DFT results

* bare (100) face of Si with tilted dimers in p(2×2) periodicity, one impact of a neutral 15 eV Ar atom, incident along the normal, aimed at a point 0.1 Å from the highest Si atom, on a line that passes 0.10 Å from Si at the top and 1.82 Å from Si 1.4 Å below the top, slab at 0 K: r2SCAN molecular dynamics (remark: not checked against measurements; one trajectory, not a mean) kinetic energy Ek of Ar after scattering from the surface 0.79 eV, E_f/Ei of the scattered Ar 5.3 %, off-normal exit angle of the reflected Ar projectile 49 degrees, angle between the incoming and outgoing velocity vectors of the reflected argon 131 degrees